Computed values

| Crystal | Symmetry | Method | Formation energy [eV per atom] | measured |
|---|---|---|---|---|
| TiCr2 | I4/mmm | r²SCAN | 0.07 | - |
| BaSrSb | I4/mmm | r²SCAN+rVV10 | -1.12 | - |
| CuGaI$_{4}$ | I$\bar{4}$ | HSE | -0.56 | - |
| Mg$_{4}$Rh$_{7}$As$_{6}$ | Im$\bar{3}$m | r²SCAN | -0.70 | - |
| NaLi$_{2}$Tl$_{3}$Cu$_{2}$In$_{2}$S$_{10}$ | C2 | r²SCAN | -0.70 | - |
| PbBiAlTiO6 | No. 84 | GGA-PBEsol | -2.26 | - |
| Hf5Os8Ga5 | Cmmm | r²SCAN | -0.51 | - |
| sodium orthoantimonate | P2/c | GGA-PBEsol | -1.69 | Na3SbO4 (phase not stated): formation enthalpy = -352 kcal/mol (298 K) |
| calcium pyroantimonate | Fd$\bar{3}$m | r²SCAN+U | -2.43 | - |
| Cu$_{3}$TiO$_{4}$ | C2/m | r²SCAN | -1.60 | - |
| Mg$_{4}$HfRh$_{6}$As$_{6}$ | Im$\bar{3}$m | r²SCAN | -0.68 | - |
| BaLaCuTe$_{3}$ | Pnma | r²SCAN | -1.54 | - |
| tetragonal cadmium diphosphide | - | r²SCAN | -0.20 | - |
| Pd$_{2}$TlP$_{2}$ | I4/mmm | r²SCAN | -0.22 | - |
| RuTaO$_{4}$ | I4$_{1}$md | r²SCAN | -2.23 | - |
| MgBeTe$_{2}$ | Pca2$_{1}$ | r²SCAN+rVV10 | -0.71 | - |